Calculated properties

compound  space group  case  theory  remark  result  observed
PbCdTe₂  R3̄m  -  GGA-PBE  -  volume 31.7 Å³/atom  -
hexagonal NbSi₂  -  -  GGA-PBEsol  -  formation energy -0.66 eV/atom  formation enthalpy -138 kJ/mol (298 K)
Al₃As₂Sb  I4̄m2  neutral antisite Al on the Sb sublattice (AlSb), 54-atom cell, chemical potentials of the pure elements  PBE+D3(BJ)  doubtful: it includes the strain energy of another functional's geometry  formation energy 2.22 eV  -
HfPtS₂Se₂  Pm  ultrathin sheet, 1 layer thick  r²SCAN  -  computed band gap 0.75 eV  -
SnGeSSe  Pmc2₁  (110) surface plane, film thickness 11.7 Å  GGA-PBE  -  electron affinity 3.91 eV  -
RuIrCu₆Al₈  Cmmm  -  MACE-MPA-0 (machine-learned potential)  -  bulk modulus 145 GPa  -
α-PbO2-type GeO₂  Pbcn  (001) surface plane, film thickness 7.2 Å  GGA-PBE  -  electron affinity 5.58 eV  -
SrZn₅  P6/mmm  -  GGA-PBEsol  -  computed band gap 0.00 eV  -
MgZnSe₂  P6₃mc  (101̄0) surface plane, film thickness 10.8 Å  LDA  -  surface energy 0.64 J/m2  -
CdZnSeTe  R3m  (112̄0) surface plane, film thickness 8.6 Å  PBE+D3  -  electron affinity 3.91 eV  -
KFeTe2  C2/c  Cd substituting for Fe, under +3% of biaxial strain in the (010) plane, 1 in 8  MACE-MPA-0 (machine-learned potential)  -  substitution energy -0.65 eV  -
V₂CO₂  -  ultrathin sheet  GGA-PBEsol  -  lattice constant a 3.063 Å; height between the outermost atoms 4.179 Å  -